* BiSb3Se6 in R3m, no. 160, point defect Br_Se (site 2 of 6), 16.7% Br: PBE+D3(BJ) lattice constant a 4.154 Å, lattice constant c 55.96 Å, mean distance from the doped site to its 3 nearest neighbours 2.975 Å, change in volume per atom 4.571 %
* TiHfCN(110) surface in P4/mmm, no. 123, 6.7 Å film: DFT (r2SCAN) density of states within about 0.2 eV of the Fermi level 0.253 states/eV per atom
* SnGeO4 in Cmmm, no. 65, neutral point defect Ge_Sn, 24-atom cell: DFT-PBEsol mean outward shift of the defect site's first shell of neighbours -0.097 Å, largest shift of a host atom 0.124 Å
* VMoN2 in P-3m1: DFT-PBE volume 9.4 Å³ per atom